First-principles data

intermetallic Fe₃GaAl₂ (P4/mmm) was studied in HSE06, where its calculated energy gap equals 0.0 eV.

The (10-10) surface plane of yttrium nickel aluminum germanide Y₃NiAl₃Ge₂ (P-62m) (17.9 Å film) was studied in HSE12s, where its calculated energy gap equals 0.0 eV.

Within PBEsol, the tungsten sulfide WS₃ (P4/nmm) is found to have a calculated energy gap of 0.0 eV.

Within HISS, intermetallic PdAg₈ (I4/mmm) is found to have a calculated energy gap of 0.0 eV.

The (110) surface plane of intermetallic Zr₂PdAl (P4/mmm) (8.5 Å film) was studied in HSE12s, where its calculated energy gap equals 0.0 eV.

Within PBEsol, intermetallic Fe₂Pd₃Au (P4/mmm) is found to have a calculated energy gap of 0.0 eV.

Within HSE06+D3(BJ), a 2D form of Zr₃Se₄Te₂ (C2/m) (2 layers) is found to have a calculated energy gap of 0.4 eV.

Within PBEsol, the (0001) surface plane of intermetallic MgPd₄Sn₂ (R-3m) (21.7 Å film) is found to have a calculated energy gap of 0.0 eV.